| Crystal | Space group | Method | Remark | Result |
|---|---|---|---|---|
| Ag | Fm-3m | r2SCAN | not checked against measurements | area-normalised bulk conductance in the ballistic limit ([110] direction, 300 K) 0.907 ×10¹⁵ S/m² |
| RhSi | P213 | RPBE on rescaled r²SCAN geometries | not checked against measurements | area-normalised bulk conductance in the ballistic limit ([10-1] direction, 300 K) 0.104 ×10¹⁵ S/m² |
| Mo3Si | Pm-3n | PBEsol + non-self-consistent spin-orbit coupling on rescaled r²SCAN geometries | not checked against measurements | area-normalised bulk conductance in the ballistic limit ([1-21] direction, 300 K) 0.775 ×10¹⁵ S/m² |
| Os | P63/mmc | r2SCAN | not checked against measurements | area-normalised bulk conductance in the ballistic limit ([10-10] direction, 300 K) 1.12 ×10¹⁵ S/m² |